## amorphous SiO<sub>2</sub> with a surface OH concentration of 4.1 × 10¹⁴ cm⁻², etch step (*O)2SiF2 + H(g) → (*O)SiF2• + *OH (H• breaking the Si-O back bond, from the O side; once the site has reacted with 1 HF), starting coordination of one Si at the site: 2 F at 1.57, 1.58 Å + 2 O at 1.60, 1.61 Å, scissile bond 1.61 Å, A<sub>cell</sub> = 1.45 nm²
RPBE//r2SCAN+rVV10 results
remark: not checked against measurements; one patch of a glass that a learned potential made; one site of one small amorphous model; the surface is metastable, as it has a lower form
binding energy of the reactant to the surface (negative if bound): 0.12 eV